Computed values

With PBE, we obtain for the Ge2Si (100) surface (space group I-4m2) (H-terminated 8.0 Å slab) a distance between the film's outermost nuclei other than H of 5.974 Å and a shortest distance between two atoms other than H of 2.415 Å.
With r2SCAN, we obtain for the (110) surface of GeSi3 (space group Cmcm) (12.7 Å film, hydrogen-capped) a distance between the film's outermost nuclei other than H of 10.22 Å and a shortest distance between two atoms other than H of 2.344 Å.